First-principles data

compound & symmetry & case & functional & remark & result \\
\hline
TiSc$_2$N & Immm, No. 71 & - & r²SCAN+rVV10 & - & E$_{form}$ -1.07 eV atom⁻¹ \\
sulvanite-type copper tantalum selenide & - & - & r2SCAN & - & crystallographic density D$_x$ 6.29 g/cm^3; decomposition energy ΔE$_d$ (compound minus competing phases) -91 meV/atom; cohesive energy of the solid 4.31 eV atom⁻¹ \\
GaCu & Pnma, No. 62 & (100) surface plane & RPBE & relaxed again to a volume 8% larger than its try's & ΔE_CO* (RPBE) -0.26 eV; ΔE_COOH* (RPBE) -0.02 eV; RPBE adsorption energy difference (CO minus COOH) -0.24 eV \\
BiInO2 & P63/mmc & (10-10) surface & r2SCAN & - & surface energy γ 0.72 J m-2 \\
sodium lutetium germanate & Pnma, No. 62 & - & HSE06 & - & calculated E$_g$ 5.50 eV \\
cubic antiperovskite Ba$_3$SbN & Pm$\bar{3}$m, No. 221 & - & r2SCAN & - & crystallographic density D$_x$ 5.43 g/cm^3; decomposition energy ΔE$_d$ (compound minus competing phases) 60 meV/atom; cohesive energy of the solid 3.72 eV atom⁻¹ \\
cadmium diphosphate & P$\bar{1}$, No. 2 & - & r2SCAN & - & G 35 GPa; Young's modulus (Y) 90 GPa \\
Sn$_7$Fe$_5$ & I4mm, No. 107 & - & r2SCAN & - & E$_{form}$ 0.16 eV atom⁻¹ \\
dihafnium sulfide & P6$_3$/mmc, No. 194 & (0001) surface plane & r2SCAN & - & surface energy γ 1.47 J m-2 \\
Al$_6$WGe & Pm$\bar{3}$, No. 200 & - & r2SCAN & - & crystallographic density D$_x$ 5.57 g/cm^3; decomposition energy ΔE$_d$ (compound minus competing phases) 50 meV/atom; cohesive energy of the solid 4.26 eV atom⁻¹; electronic DOS g(E$_F$) 0.31 per eV per atom \\
Hf2IrN2 & P-3m1 & - & r2SCAN & - & cell volume per atom 14.7 Å³ per atom \\
AlHf$_3$C$_2$ MAX phase & P6$_3$/mmc, No. 194 & O at an interstitial site & r2SCAN & - & E$_{bind}$ (single O interstitial) 4.38 eV; change in cell volume induced by one extra oxygen atom 7.4 Å^3; change in total magnetization of the cell upon insertion of one O atom 0.00 Bohr magnetons \\
copper(I) arsenide & P6$_3$/mmc, No. 194 & (0001) surface plane & r2SCAN & - & E$_{vac}$ − E$_F$ 4.62 eV \\
Ca$_4$N$_2$HBr & R$\bar{3}$m, No. 166 & - & r2SCAN & - & crystallographic density D$_x$ 3.08 g/cm^3; decomposition energy ΔE$_d$ (compound minus competing phases) 7 meV/atom; cohesive energy of the solid 3.99 eV atom⁻¹ \\
Zr$_3$Hf & P6/mmm, No. 191 & (40$\bar{4}$1) surface plane & r2SCAN & - & surface energy γ 1.92 J m-2 \\
Os$_2$Zr$_4$N & Fd$\bar{3}$m, No. 227 & - & r2SCAN & - & E$_{form}$ -0.92 eV atom⁻¹ \\